We ran rVV10 on MgVI4 [R-3m] (+1.2% [11-20] uniaxial strain) and found that its cell volume per atom is 34 Å³/atom.

We ran LC-ωPBE on dilithium oxide [Pnma] (-0.8% [100] uniaxial strain) and found that its computed direct gap E_g,dir is 13.24 eV.